compound	case	method	remark	result
Al(N,N'-diisopropylacetamidinate)(CH3)* → Al(CH3)* + N,N'-diisopropylacetamidinate* on Al-terminated NiAl(100)	iPr-amd: N,N'-diisopropylacetamidinate	rev-vdW-DF2	this method missed its lab check; DFT didn't follow the whole path	activation barrier relative to the adsorbed reactant 0.94 eV
the reaction RuOF4* → RuOF3* + F* on Ru(0001) precovered with 5.9 CH3 per nm²	1.02 nm² cell	r2SCAN+rVV10//rev-vdW-DF2	the same calculation in rev-vdW-DF2 missed its lab check on clean surfaces' barriers; the saddle has no imaginary mode on a rigid slab	activation barrier relative to the adsorbed reactant 0.45 eV; transition-state destabilization relative to the clean surface, both energies referenced to the gas (positive = less stable) 0.53 eV
the reaction cyclo[CH2CH2CH2CH2CH2CH2CH2CH2]* → cyclo[CH2CH2CH2CH2CH2CH2CH2CH]* + H* on Al/Cu-terminated η2-CuAl(001) (axes b < c < a)	-	rev-vdW-DF2	this method missed its lab check	activation barrier relative to the adsorbed reactant 1.43 eV; ETS relative to the gas-phase reactant 0.85 eV
the reaction HCHO* → HCO* + H* on Rh(100)	-	r2SCAN+rVV10//rev-vdW-DF2	the same calculation in rev-vdW-DF2 missed its lab check	activation barrier relative to the adsorbed reactant 0.08 eV; ETS relative to the gas-phase reactant -1.77 eV
reaction Cu(hfac)(cod)* → Cu(cod)* + hfac* on Al-terminated θ-CuAl2(001) precovered with 13.7 H per nm²	1.83 nm² cell, cod: 1,5-cyclooctadiene, hfac: hexafluoroacetylacetonate	RPBE//rev-vdW-DF2	the surface itself rearranges; the layer rearranges into a higher form than its reference, and a lower one may exist; an adsorbed state may be short-lived; it may split as it lands; the barrier may be too high, as the path starts above the reactants' lowest state; the saddle has no imaginary mode on a rigid slab; may include a further rebuilding of the surface	activation barrier relative to the adsorbed reactant 0.73 eV
reaction Ir(C2H4)2(acac)* → Ir(C2H4)(acac)* + C2H4* on Ir(100)	acac: acetylacetonate	optB88-vdW//rev-vdW-DF2	the same calculation in rev-vdW-DF2 missed its lab check; it probably has a faster way to split	activation barrier relative to the adsorbed reactant 0.15 eV; ETS relative to the gas-phase reactant -3.31 eV
reaction MoHCp2* → MoH(Cp)* + (Cp)* on Si-terminated Mo5Si3(110)	-	rev-vdW-DF2	this method missed its lab check; the barrier may be far too high, as the path may not begin at the reactant's lowest pose	activation barrier relative to the adsorbed reactant 0.49 eV
the reaction Si3H8* → SiH3SiHSiH3* + H* on Co/Si-terminated CoSi(100) precovered with 3.4 CH2CHCH2 per nm²	1.17 nm² cell	optB88-vdW//rev-vdW-DF2	the same calculation in rev-vdW-DF2 missed its lab check on clean surfaces' barriers; the layer rearranges into a higher form than its reference, and a lower one may exist; it may split as it lands	activation barrier relative to the adsorbed reactant 0.51 eV